Calculated properties

Compound; Space group; Case; Method; Remark; Result
GaAuTe2; P3m1, trigonal; -; rVV10; -; softest optical mode frequency at q = 0 (negative if unstable) -28.51 cm⁻¹
InSc2La; P4/mmm, tetragonal; -; r²SCAN; -; softest optical mode frequency at q = 0 (negative if unstable) 85.65 cm⁻¹
GaInAg2SeTe3; P1, triclinic; pressure: 6 GPa; r²SCAN; doubtful: this method may have relaxed the cell to another structure than the given one; softest optical mode frequency at q = 0 (negative if unstable) 19.77 cm⁻¹
B2PAs; Pmc21; +2.4% biaxial strain in the (001) plane, other dimensions held; HSE06; -; softest optical mode frequency at q = 0 (negative if unstable) 146.1 cm⁻¹
HgPt2La2; Immm, orthorhombic; -; SevenNet-0 (machine-learned potential); doubtful: it relaxed to a cell whose proportions differ from the given one's by over 8%; softest optical mode frequency at q = 0 (negative if unstable) 35.76 cm⁻¹
MgRb2CsI5; Immm, orthorhombic; -; r²SCAN+D3(BJ)-ATM; -; "softest optical mode frequency at q = 0 (negative if unstable) 25.36 cm⁻¹; ε∞ (isotropic average) 3.023; directionally averaged long-wavelength refractive index 1.739"
IrPbAgH6; P3m1, trigonal; -; PET-OMat-S (machine-learned potential); -; softest optical mode frequency at q = 0 (negative if unstable) -253.9 cm⁻¹
Ag2LaMg; R-3m, rhombohedral; -; HSE06; -; softest optical mode frequency at q = 0 (negative if unstable) 83.34 cm⁻¹
CaKCsBrI3; Imm2, orthorhombic; -; PBEsol; -; "softest optical mode frequency at q = 0 (negative if unstable) -41.34 cm⁻¹; ε∞ (isotropic average) 3.176; directionally averaged long-wavelength refractive index 1.782"
AlGa4BAs6; P3m1, trigonal; -; GFN1-xTB (tight binding); -; softest optical mode frequency at q = 0 (negative if unstable) 31.64 cm⁻¹
Sr3K3P2Sb; P-62m, hexagonal; -; PET-OMAD-S (machine-learned potential); -; softest optical mode frequency at q = 0 (negative if unstable) -59.01 cm⁻¹
In3AlP2AsSb; P1, triclinic; -; PBEsol; -; softest optical mode frequency at q = 0 (negative if unstable) 54.59 cm⁻¹
Hg4CdSSe4; I-4m2, tetragonal; -; r²SCAN; -; softest optical mode frequency at q = 0 (negative if unstable) 15.93 cm⁻¹
RbCs3Fr2H6; Cm, monoclinic; -; r²SCAN; -; "softest optical mode frequency at q = 0 (negative if unstable) 27.28 cm⁻¹; ε∞ (isotropic average) 2.945; directionally averaged long-wavelength refractive index 1.716"
Ga2Cu2SeTe3; C2, monoclinic; ε_biax = -2.4% in the (001) plane; PBEsol; -; softest optical mode frequency at q = 0 (negative if unstable) 54.07 cm⁻¹
PtZrBa; P4/nmm, tetragonal; -; PBEsol; -; "softest optical mode frequency at q = 0 (negative if unstable) 52.11 cm⁻¹; ρph(300 K) in the ab plane 28.75 micro-ohm cm; ρc (phonon-limited, 300 K) 46.38 micro-ohm cm; e-ph coupling constant 0.397; electron mean free path (EMFP) at 300 K 4.774 nm"